(2×2)-O/Ru(0001) with 1/4 ML of O at hcp sites, reaction aniline → C6H6N* + H* (by C-H scission, on the surface's metal atoms), slab cell with a surface area of 1.01 nm² by rev-vdW-DF2//r²SCAN+rVV10 (remark: not checked against measurements) -> reaction energy (from the separated reactants to the adsorbed products, with the surface annealed) -1.02 eV
adsorbate reaction NH* + O* ⟶ OH* + N* on the (321) surface of molybdenum by RPBE//rev-vdW-DF2 (remark: not checked against measurements) -> reaction energy (each species adsorbed separately) 0.38 eV